DFT results

A (100) slab of tetragonal Pu-Ni-In compound Pu₂Ni₂In (P4/mbm, No. 127) (3.5 Å film) was studied in PBEsol+SOC (remark: not the ground state), where its density of states within about 0.2 eV of the Fermi level equals 3.221 states/eV per atom, its largest spin moment on one atom equals 4.950 μB and its largest orbital moment on one atom, in size equals 2.929 μB.

Within PET-MAD-S 1.6 (machine-learned potential), a (100) slab of orthorhombic Ti-Ir compound TiIr₂ (Cmmm, No. 65) (5.8 Å film) is found to have a surface energy of 3.16 J/m2.

A (112̄0) slab of rhombohedral diindium trioxide (R3̄, No. 148) (8.3 Å film) was studied in HSE06 hybrid DFT, where its mean distance to the nearest neighbour equals 2.076 Å, its distance between the film's outermost nuclei equals 7.513 Å and its shortest distance between two atoms equals 1.994 Å.

Within r2SCAN meta-GGA, triclinic ordered OsSbTe₀.₂₅S₀.₇₅ (P1, No. 1) (remark: doubtful) is found to have an electron effective mass of 0.75 m_e.

Within HSE06 hybrid DFT, a (112̄0) slab of rhombohedral potassium gadolinium sulfide (KGdS₂) (R3̄m, No. 166) (8.1 Å film) is found to have an ionization potential of 5.14 eV.

A sheet of TaSn4S5Se5 (Cm) (1 layer) was studied in DFT-LDA (remark: doubtful), where its work function equals 5.58 eV.

A (100) slab of orthorhombic lithium ruthenium tin oxide (Li₂RuSnO₆) (Pnn2, No. 34) (7.4 Å film) was studied in DFT (PBEsol), where its surface energy equals 0.62 J/m2.

NdAl2Ge2 (P-3m1) was studied in DFT (PBEsol), where its formation energy equals -0.47 eV/atom.